{"formula": "amorphous InGaZnO4", "case": "O atom (of a hydroxyl; neighbours Ga at 1.97 Å (which has 5 O), In at 2.15 Å (6 O); H at 0.975 Å; 0.98 Å from the defect) at interstitial H (charge -1; as a hydroxyl; nearest metals Zn at 2.2 Å, Zn at 2.3 Å, Ga at 2.4 Å, In at 2.7 Å and In at 3.0 Å)", "xc": "r2SCAN ΔSCF", "remark": "a learned potential made the glass; it may ionize in a larger cell; metals trap two of the electrons, and in HSE06 such forms are almost never as stable as charge +1; includes a lasting rearrangement of the glass; without the cell's charged background, about 0.2 eV higher per unit of positive charge", "core-level O 1s binding-energy shift (relative to its element's mean in the defect-free film) [eV]": 1.39}
{"formula": "In-Ga-Zn oxide (amorphous, 5:1:6 metal atomic ratio)", "case": "O atom (neighbours Ga at 1.86 Å (which has 4 O), Zn at 1.99 Å (4 O), Zn at 1.99 Å (4 O), In at 2.24 Å (6 O)), defect-free, quenched sample 3", "xc": "r2SCAN ΔSCF", "remark": "not checked against measurements; a learned potential made the glass", "core-level O 1s binding-energy shift (relative to its element's mean in the defect-free film) [eV]": 0.25}
{"formula": "HZO (HfZrO4)", "sg": "Pc", "case": "Zn incorporated on the Hf sublattice, polar orthorhombic phase, Hf and Zr in alternate (001) planes, charge -2, atom: O with 1 Zn at 2.10 Å, 2 Zr at 2.13 to 2.22 Å and 1 Hf at 2.21 Å, 2.1 Å from the defect", "xc": "r2SCAN ΔSCF", "remark": "such values missed their lab check", "core-level O 1s binding-energy shift (relative to the same site in the perfect crystal) [eV]": -0.67, "core-level O 1s binding-energy shift (relative to the mean over O's sites in the perfect crystal) [eV]": -0.46, "initial-state part of the O 1s shift (relative to the same site in the perfect crystal) [eV]": -0.54, "final-state (screening) part of the O 1s shift (relative to the same site in the perfect crystal) [eV]": -0.13}
{"formula": "TiN(001)/a-HfO2/TiN(001) stack with 5.2 extra O atoms per nm²", "case": "O atom (bonded to 2 Ti at 1.85 to 2.08 Å and 1 Hf at 2.06 Å; 2.4 Å from the defect's centre; 1.5 Å outside the electrode's outer plane) at interstitial F (2.5 Å into the amorphous HfO2 from the electrode's outer plane) in a stack", "xc": "LAK ΔSCF on r2SCAN geometries", "remark": "atoms' shifts narrowly missed their lab check; one small model of the interface; the stack has a lower, rebuilt form; includes a wider rearrangement of the stack; atoms move off their sites; the shift's zero is unsure by a few tenths of an eV", "core-level O 1s binding-energy shift (relative to the mean line 3 to 5.5 Å from the metal in the amorphous HfO2 without the defect) [eV]": -0.75}
{"formula": "amorphous Al2O3 on ZnO(11-20)", "case": "O atom (bonded to 3 Zn at 1.88 to 1.91 Å; 0.8 Å into the ZnO from the interface) in a stack", "xc": "HSE06 ΔSCF", "remark": "atoms' shifts narrowly missed their lab check; one small model of the interface", "core-level O 1s binding-energy shift (relative to the mean line inside the ZnO) [eV]": -0.71}
{"formula": "In-Ga-Zn oxide (amorphous, 2:3:1 metal atomic ratio)", "case": "O atom (of a hydroxyl; neighbours In at 2.18 Å (which has 6 O), In at 2.35 Å (6 O), In at 2.36 Å (6 O); H at 0.974 Å; 0.97 Å from the defect) at interstitial H (charge +1; as a hydroxyl; nearest metals In at 2.7 Å, In at 2.8 Å, In at 2.9 Å, In at 2.9 Å and In at 3.0 Å)", "xc": "LAK ΔSCF on r2SCAN geometries", "remark": "a learned potential made the glass; without the cell's charged background, about 0.2 eV higher per unit of positive charge", "core-level O 1s binding-energy shift (relative to its element's mean in the defect-free film) [eV]": 1.64}
{"formula": "a-HfO2-coated a-InGa3Zn2O8", "case": "O atom (bonded to 2 Ga at 1.94 to 2.15 Å, 1 Zn at 1.98 Å and 1 In at 2.21 Å; 2.3 Å from the defect's centre; 4.7 Å into the amorphous InGa3Zn2O8 from the interface) at an O vacancy (charge +2; 4.1 Å into the amorphous InGa3Zn2O8 from the interface) in a stack", "xc": "r2SCAN ΔSCF on HSE06 geometries", "remark": "atoms' shifts narrowly missed their lab check; one small model of the interface; includes a wider rearrangement of the stack; atoms move off their sites", "core-level O 1s binding-energy shift (relative to the same atom without the defect) [eV]": 1.02}
{"formula": "In-Ga-Zn oxide (amorphous, 5:1:3 metal atomic ratio)", "case": "O atom (neighbours Ga at 1.84 Å (which has 4 O), Zn at 1.96 Å (4 O), In at 2.01 Å (5 O); 2.9 Å from the defect) at an O vacancy holding one H (charge +1; as H on metal; the missing O was bonded to 2 In and 2 Zn; nearest metals Zn at 1.7 Å, In at 2.5 Å, In at 2.7 Å, Zn at 2.8 Å and Ga at 3.1 Å)", "xc": "LAK ΔSCF on r2SCAN geometries", "remark": "not checked against measurements; a learned potential made the glass; includes a lasting rearrangement of the glass; without the cell's charged background, about 0.2 eV higher per unit of positive charge", "core-level O 1s binding-energy shift (relative to its element's mean in the defect-free film) [eV]": -0.04}